An O atom (neighbours Ga at 1.94 Å (which has 5 O), Ga at 1.98 Å (5 O), Zn at 1.99 Å (4 O), Zn at 2.48 Å (4 O); 2.53 Å from the defect) at an O vacancy (charge 0; the missing O was bonded to 1 In and 2 Zn; nearest metals Zn at 1.6 Å, In at 1.6 Å, Zn at 1.9 Å, Ga at 3.4 Å and Ga at 3.6 Å) in amorphous 1:2:1 indium-gallium-zinc oxide (1 eV smearing, energy calibration from the experimental ZnO peak position) was studied in r²SCAN with a full core hole (remark: not checked against measurements; a learned potential made the glass), where its peak cross-section of the O K-edge absorption (1st of 4 peaks) equals 1.04 Mb, its peak cross-section of the O K-edge absorption (2nd of 4 peaks) equals 1.09 Mb, its peak cross-section of the O K-edge absorption (3rd of 4 peaks) equals 0.55 Mb and its peak cross-section of the O K-edge absorption (4th of 4 peaks) equals 0.50 Mb.
The etch step (*O)2SiF2 + Cl(g) → (*O)SiClF2 + *O• (Cl• breaking the Si-O back bond, from the Si side) on a-SiO₂ with 4.1 F/nm² (Si site, starting bonds (Å): F 1.56, F 1.58, O 1.60, O 1.61, cell 1.45 nm²) was studied in transition-state theory on HSE06-D3(BJ)//r²SCAN+rVV10 with a CCSD(T) cluster correction (remark: this method missed its lab check on barriers; a lower path may exist; one patch of a glass that a learned potential made; one site of one small amorphous model; semilocal DFT tends to lower or remove radicals' barriers; the surface is metastable, as it has a lower form; without the halogen atom's spin-orbit coupling), where its log10 of the rate of crossing the barrier in s⁻¹ (from the gas at 1 Torr, per free site, 25 °C) equals -30.2, its log10 of the rate of crossing the barrier in s⁻¹ (from the gas at 1 Torr, per free site, 250 °C) equals -15.3 and its log10 of the rate of crossing the barrier in s⁻¹ (from the gas at 1 Torr, per free site, 600 °C) equals -7.3.
Within G0W0@ωB97X-D3(BJ)//ωB97X-D3(BJ), gaseous HfCl4(AsH3) (name: (arsine)tetrachlorohafnium) (remark: not checked against measurements) is found to have a binding energy of occupied level 1 (counted from the highest, with levels of like energy grouped) of 10.7 eV, a binding energy of occupied level 2 (counted from the highest, with levels of like energy grouped) of 11.5 eV, a binding energy of occupied level 3 (counted from the highest, with levels of like energy grouped) of 11.8 eV, a binding energy of occupied level 4 (counted from the highest, with levels of like energy grouped) of 12.4 eV, a binding energy of occupied level 5 (counted from the highest, with levels of like energy grouped) of 12.7 eV and a binding energy of occupied level 6 (counted from the highest, with levels of like energy grouped) of 13.1 eV.
the second transition state in the aqueous cleavage of the Mo-O bond of MoO2(OH)-OMoO2OH (a cluster model of MoO3) by F⁻ (2 further explicit waters, etchant at 1 mol/L, a path on which the metal first binds the new group; at this point: Mo-O breaks and H transfer) was studied in ωB97M-V/SMD//B3LYP-D4, where its Mo-O Wiberg bond order (bond to the leaving group) equals 0.12, its intrinsic atomic orbital charge on the central Mo equals 1.91 e and its intrinsic atomic orbital charge on the leaving O equals -0.73 e.
gaseous InI2 (name: indium diiodide) was studied in binary-encounter-Bethe (BEB) theory on G0W0 levels//ωB97X-D3(BJ) (remark: not checked against measurements), where its total electron-impact ionization cross section at 70 eV equals 15.4 Å², its total electron-impact ionization cross section at 100 eV equals 14.2 Å², its total electron-impact ionization cross section at 200 eV equals 10.6 Å², its total electron-impact ionization cross section at 500 eV equals 6.02 Å² and its total electron-impact ionization cross section at 1000 eV equals 3.62 Å².
Within r²SCAN, Cu_Ga near the a-SiO₂/a-InGaZnO₄ interface (2.8 Å into the a-InGaZnO₄ from interface 1) (remark: one site in one model; one charge is only metastable; the glass itself may hold the carrier; includes a wider rearrangement of the stack) is found to have a transition level above valence band of amorphous InGaZnO4 (-1/-2) of 1.98 eV.
Within r²SCAN+rVV10, the clean Rh(100) surface after uptake of 10.5 Cl atoms/nm² (simulation cell with a 1.15 nm² cross-section parallel to the surface) (remark: its electronic state is in doubt; r2SCAN+rVV10's magnetism here may be an artefact; this method missed its lab check on level shifts) is found to have a work function of 5.60 eV and a change in work function from the unmodified surface of 0.40 eV.
Within r²SCAN ΔSCF on r²SCAN+rVV10 geometries, a surface Pt atom (bonded to 9 Pt, and to Ti of the adsorbate; 0.2 Å above the adsorbate-free surface's top heavy atom; one of 2 alike) beside the adsorbed product of the step TiCl3* → TiCl2* + Cl* (earlier: TiCl4 dissociates at its bond to Cl) on adsorbate-free Pt(111) (0.94 nm⁻² coverage) (remark: its lab check passed, but had no case like this; the program warned about the relaxation's electronic state; the product may have lower forms) is found to have a core-level Pt 4f7/2 binding energy (from the Fermi level, calibrated to one measured line) of 71.50 eV, a core-level Pt 4f7/2 binding-energy shift (relative to the substrate's own line) of 0.44 eV, an initial-state part of the Pt 4f7/2 shift (relative to the substrate's own line) of 0.04 eV and a final-state (screening) part of the Pt 4f7/2 shift (relative to the substrate's own line) of 0.40 eV.